Computed values

At the a mean-field microkinetic model on rev-vdW-DF2 (worse than guessing on published processes) level, thermal ALD of Ru on Ru(101̄5) using Ru(acac)2(CO)₂ and N₂H₄ (doses: 10 Pa for 2 s then 100 Pa for 10 s, with 5 s purges, acac: acetylacetonate) (remark: this model missed its lab check; every site acts as a step edge in the model; the precursor already loosens a ligand as it lands; the model has no sink for the precursor's carbon, so any that stays limits growth; self-limited growth) shows a net Ru gain per ALD cycle at a substrate temperature of 400 °C of 0.57 atoms/nm².